Simulation summary

Task: estimate the r2SCAN+rVV10 result for CsAg2TaS4 in Ama2.
Answer: mean Cs Bader volume 39.3 Å³, mean Ag Bader volume 22.2 Å³, mean Ta Bader volume 13.7 Å³ and mean S Bader volume 31.9 Å³

Task: estimate the r2SCAN+rVV10 result for triclinic Rb2AgNp3S8 in P1, triclinic.
Answer: mean Rb Bader volume 28.7 Å³, mean Ag Bader volume 19.9 Å³, mean Np Bader volume 18.8 Å³ and mean S Bader volume 32.1 Å³

Task: estimate the r²SCAN result for tetragonal SrCuAgGe2 in I-4m2, tetragonal.
Answer: mean Sr Bader volume 18.5 Å³, mean Cu Bader volume 16.5 Å³, mean Ag Bader volume 20.7 Å³ and mean Ge Bader volume 22.2 Å³

Q: What does r2SCAN+U give for orthorhombic Ba2FeMoO6 in Immm, orthorhombic?
A: The mean Ba Bader volume is 21.2 Å³, the mean Fe Bader volume is 9.1 Å³, the mean Mo Bader volume is 8.3 Å³ and the mean O Bader volume is 12.5 Å³.

Q: What does r2SCAN+rVV10 give for monoclinic C12H10N2S2 in P2_1, monoclinic?
A: The mean C Bader volume is 10.6 Å³, the mean H Bader volume is 6.7 Å³, the mean N Bader volume is 15.7 Å³ and the mean S Bader volume is 25.5 Å³.

Task: estimate the r²SCAN result for La2AlSn in Amm2.
Answer: mean La Bader volume 27.6 Å³, mean Al Bader volume 29.1 Å³ and mean Sn Bader volume 40.1 Å³

Task: estimate the r²SCAN result for Y3Al4Ge2 in C2/m.
Answer: mean Y Bader volume 17.1 Å³, mean Al Bader volume 15.6 Å³ and mean Ge Bader volume 32.6 Å³

Q: What does r²SCAN give for La4In3Sn in I4/mmm?
A: The mean La Bader volume is 26.2 Å³, the mean In Bader volume is 34.9 Å³ and the mean Sn Bader volume is 38.1 Å³.